compound  space group  case  experiment  method  calculated Eg [eV]
In4SbP3  P-43m  -  -  HSE06  0.78
cupric chromite (CuCr2O4)  Fd-3m  -  -  HSEsol  0.00
Ca2HfSnO6  P4/mmm  -  -  HSE06@PBE  4.61
InScO3  P6_3/mmc  external pressure of 3 GPa  -  mBJ  4.44
Ag2CoSn  Pm  -  -  PBEsol  0.00
AlB2P2As  Imm2  -3% axial strain along [010] at fixed cross-section  -  HSE06@PBE  1.03
cubic spinel trigermanium tetranitride  -  ε_biax = -1% in the (111) plane  -  HSE06@PBE  3.41
Ca2In2O5  Ima2  -  -  HSE06@PBE  2.24
K2S3  Cmc21  -1.5% biaxial strain in the (001) plane  -  HSE06@PBE  2.26
Cd2ZnTe3  I-4m2  external pressure of 4 GPa  -  HSE06@PBE  1.92
Pb5S4Se  C2/m  ε_biax = +1.5% in the (001) plane  -  r2SCAN  0.57
beta-germanium(II) telluride  -  -  GeTe (amorphous): optical gap 0.52 eV (298 K, photon energy where absorption coefficient is 100 cm-1)  r2SCAN  0.21